Task: estimate the r2SCAN with half a core hole result for an O atom (neighbours Ga at 1.89 Å (which has 4 O), Zn at 1.91 Å (4 O), In at 2.13 Å (5 O); 2.3 Å from the defect) at an O vacancy (charge +2; the missing O was bonded to 1 In, 1 Ga and 1 Zn; nearest metals In at 2.3 Å, Zn at 2.5 Å, Ga at 2.7 Å, In at 3.4 Å and In at 3.5 Å) in In-Ga-Zn oxide (amorphous, 1:1:4 metal atomic ratio) (1 eV broadening, energies calibrated against the measured ZnO peak) (remark: such values missed their lab check; a learned potential made the glass).
Answer: peak energy of the O K-edge absorption (5th of 5 peaks) 547.2 eV

Q: What does r2SCAN with a full core hole give for an O atom (neighbours Zn at 1.98 Å (which has 4 O), Zn at 1.99 Å (5 O), In at 2.04 Å (4 O), Zn at 2.18 Å (4 O); 3.21 Å from the defect) at an O vacancy (charge +2; the missing O was bonded to 2 In and 1 Ga; nearest metals Ga at 1.9 Å, In at 2.4 Å, In at 2.6 Å, Ga at 3.5 Å and Ga at 3.5 Å) in melt-quenched amorphous InGaZnO4 (quench rate 270 K/ps) (1 eV broadening, energies calibrated against the measured ZnO peak) (remark: such values missed their lab check; a learned potential made the glass)?
A: The peak energy of the O K-edge absorption (5th of 5 peaks) is 544.5 eV.

Task: estimate the LAK with a full core hole on r2SCAN geometries result for an O atom (neighbours In at 2.07 Å (which has 5 O), In at 2.12 Å (6 O), In at 2.15 Å (6 O)) in In-Ga-Zn oxide (amorphous, 2:1:1 metal atomic ratio) (quenched sample no. 1, free of defects, convolved with a 1 eV broadening function, energies calibrated on the observed peak of ZnO) (remark: such values missed their lab check; a learned potential made the glass).
Answer: peak energy of the O K-edge absorption (5th of 5 peaks) 545.7 eV

Task: estimate the r2SCAN with half a core hole result for an O atom (of a hydroxyl; neighbours Ga at 1.96 Å (which has 4 O), Ga at 2.15 Å (6 O), Ga at 2.25 Å (5 O); H at 0.979 Å; 0.98 Å from the defect) at interstitial H (charge +1; as a hydroxyl; nearest metals Ga at 2.5 Å, Ga at 2.7 Å, Ga at 2.8 Å, Ga at 2.8 Å and Ga at 2.8 Å) in Ga2O3 (amorphous) (1 eV broadening, energies calibrated against the measured ZnO peak) (remark: such values missed their lab check; a learned potential made the glass).
Answer: peak energy of the O K-edge absorption (5th of 5 peaks) 545.8 eV